{"compound": "the transition state in the aqueous cleavage of the Si-Ge bond of SiH2(GeH3)-GeH3 (a cluster model of SiGe) by HF with H3O⁺", "system": "3 further explicit waters, etchant at 1 mol/L, its parts already together, direct path with no adduct; at this point: Si-F forms, Si-Ge breaks and 3 H transfers", "method": "ωB97M-V/SMD//B3LYP-D4", "Wiberg bond order between the central Si and the leaving Ge": 0.46, "IAO atomic charge at the Si centre [e]": 0.74, "IAO partial charge of the leaving germanium atom [e]": -0.20, "WBI of the forming Si–F bond": 0.42}
{"compound": "first intermediate in the aqueous cleavage of the Si-Ge bond of SiH2(GeH3)-GeH3 (a cluster model of SiGe) by HF2⁻ with NH4⁺", "system": "3 further explicit waters, etchant at 1 mol/L, its parts already together, associative path; at this point: adduct", "method": "ωB97M-V/SMD//B3LYP-D4", "Wiberg bond order between the central Si and the leaving Ge": 0.95, "IAO atomic charge at the Si centre [e]": 0.61, "IAO partial charge of the leaving germanium atom [e]": 0.16, "Si-F WBO (newly formed bond)": 0.31}
{"compound": "TS2 for Si–Ge bond cleavage in Si(OH)3-GeH3 (SiGe cluster model) by aqueous HF2⁻", "system": "3 further explicit waters, etchant at 1 mol/L, associative path; at this point: Si-Ge breaks and H transfer", "method": "ωB97M-V/SMD//B3LYP-D4", "Wiberg bond order between the central Si and the leaving Ge": 0.30, "IAO atomic charge at the Si centre [e]": 1.88, "IAO partial charge of the leaving germanium atom [e]": -0.33}
{"compound": "second intermediate in the aqueous oxidation of the Si-Ge bond of SiH(GeH3)(OH)-GeH3 (a cluster model of SiGe) by H2O2", "system": "3 further explicit waters, etchant at 1 mol/L, multistep oxidation; at this point: adduct", "method": "ωB97M-V/SMD//B3LYP-D4", "Wiberg bond order between the central Si and the leaving Ge": 0.95, "IAO atomic charge at the Si centre [e]": 0.71, "IAO partial charge of the leaving germanium atom [e]": 0.22}